Compound	Space group	System	expt.	Method	Remark	Result
YAgCd	C2/m	-	-	SCAN+rVV10	-	density of states within about 0.2 eV of the Fermi level 0.515 states/eV per atom
BaSbO3	C2/m	-	-	r2SCAN meta-GGA	doubtful	mean electron effective mass 0.27 electron masses
Ag₂MnWO₆	R3, No. 146	-	-	r2SCAN meta-GGA	-	volume 12.5 Å³ per atom
IrPd₂	I4/mmm, No. 139	-	-	mBEEF	-	volume 14.2 Å³ per atom
anatase titanium(IV) oxide	-	-	smallest direct gap = 3.5 eV (anatase)	PBE0	-	calculated smallest direct gap 4.790 eV
CdZr₃O	Cmcm, No. 63	-	-	r²SCAN+D3(BJ)-ATM	-	formation energy -1.25 eV per atom
TaNb₂W₄Ru	R-3m, No. 166	-	-	HSE06 hybrid DFT	-	volume 16.2 Å³ per atom
CsRbV₂N₄	F-43m, No. 216	biaxially strained by -1.2% in the (001) plane	-	DFT (PBEsol)	-	energy relative to the unstrained cell 1.925 meV/atom; mean in-plane stress, positive in tension -1.458 GPa
BaMoPO₆	P312, No. 149	-	-	WC	-	net magnetic moment 0.11 μB per atom
C32H16O6	P21/c	-	-	HSE06+D3(BJ)	doubtful: the cell isn't fully relaxed	lowest optical phonon at the zone centre (negative if imaginary) 12.24 cm⁻¹
K₂LaNb₅O₁₅	P4/mbm, No. 127	biaxially strained by -2.4% in the (001) plane	-	DD-PBE0	-	calculated band gap 3.48 eV
TiBiO₃	Pm-3m, No. 221	-	-	DFT (PBEsol)	-	density of states within about 0.2 eV of the Fermi level 0.451 states/eV per atom